Simulation summary

According to DFT-PBEsol, the trigonal Hf-Ni-Cu-Ga compound Hf2NiCu3Ga2(11-20) surface (P3m1) (t_film = 8.2 Å) has an average DOS within approximately ±0.2 eV of the Fermi level of 0.746 states/eV per atom.
At the r2SCAN+rVV10 level, a neutral vacancy on the vanadium sublattice (8-fold site) in hexagonal V5P3N (P63/mcm) (36-atom simulation cell) shows an average DOS within approximately ±0.4 eV of the Fermi level of 0.747 states/eV per atom.
At the MS1 level, trigonal hafnium zirconium ruthenium carbide (Hf2ZrRu9C3) (P-3m1) (remark: doubtful: it includes the strain energy of another functional's geometry) shows a mixing energy relative to HfRu3C and ZrRu3C in the Pm-3m structure of 0.245 meV/atom.
At the DFT-PBEsol level, tetragonal Cs2IrCl4IBr (I4mm) shows a formation energy per atom of -1.2 eV atom⁻¹.
At the DFT (r2SCAN) level, triclinic copper mercury fluoride (CuHgF5) (P-1) shows a maximum spin magnetic moment on a single atom of 1.056 Bohr magnetons.
According to DFT-PBEsol, hexagonal Y-Pt-Sn compound YPtSn (P-62m) has a calculated VBM–CBM gap of 0.0 eV.
At the DFT (r2SCAN) level, Mn on the Co site (site 4 of 4) in rhombohedral Ru-Co-Cu compound RuCo2Cu (R3m) (Mn doping level: 25%) shows an average DOS within approximately ±0.4 eV of the Fermi level of 0.922 states/eV per atom, a degree of spin polarisation around EF of -24.40 %, a total spin magnetic moment of the cell of 9.211 Bohr magnetons and a maximum spin magnetic moment on a single atom of 3.486 Bohr magnetons.
According to DFT (r2SCAN), Cu on the Ag site in tetragonal Rh-Pt-Ag compound RhPtAg (P4/nmm) (Cu doping level: 25%) has a lattice parameter along the a axis of 2.743 Å, a cell length c of 11.89 Å, a ⟨d⟩ from the doped site to its 12 NNs of 2.790 Å and a volume change per atom of -2.619 %.